First-principles data

When Ti2RhSi2 (C2/m) is calculated with PET-OMat-S (machine-learned potential), the formation energy is -0.84 eV/atom.

When LaYAl2 (P4/mmm, tetragonal) is calculated with HSE06 (remark: doubtful: it includes the strain energy of another functional's geometry), the formation energy is -0.47 eV/atom.